Calculated properties

- manganese titanium antimonide MnTiSb2 in No. 164: DFT-HSE06 ΔHf -0.42 eV/atom
- LiAgBa2Te2F2 in No. 115: DFT-r2SCAN optical absorption threshold at 10 per micron 3.256 eV, spectral reflectance at 589 nm 18.83 %, n(589 nm) 2.533, Im(ñ) at 589 nm 0.000, n(193 nm) 1.336, Im(ñ) at 193 nm 1.546
- InAg3P2O8 in No. 12, -1.5% biaxial strain in the (001) plane: DFT-PBEsol strain energy 1.845 meV atom⁻¹, average in-plane normal stress (+ tensile, − compressive) -1.470 GPa
- uranium cobalt germanide UCo6Ge6 in No. 191: HSE12 calculated VBM–CBM gap 0.00 eV
- CoNi2 intermetallic in No. 164: MACE-MPA-0 (machine-learned potential) B0 210 GPa
- BaSiOSe2 in No. 19, on the lattice of SrSiOSe2: DFT-r2SCAN G_Hill 21.89 GPa, E_VRH 57.03 GPa, Poisson's ratio (Voigt–Reuss–Hill average) 0.302, longitudinal acoustic velocity (polycrystalline average) 4.033 km/s, transverse acoustic velocity vT in polycrystalline form 2.146 km/s
- Au3Ag4Cu2Sb3 in P3m1: DFT-HSE06 volume per atom 19.3 Å3/atom
- TiNi2Pt in P4/mmm: DFT-PBEsol density 11.96 g/cm^3, mean nearest-neighbour distance 2.603 angstrom, lattice parameter a 3.691 angstrom, c 3.672 angstrom, average Ni-site bond length (12 nearest neighbors) 2.605 angstrom